First-principles data

Crystal & Space group & Method & Computed electronic band gap [eV] \\
\hline
Bi$_2$AlS$_4$Br & Pm & hybrid DFT (HSE06) & 2.62 \\
PbBi$_{12}$O$_{20}$ & I23 & hybrid DFT (HSE06) & 3.08 \\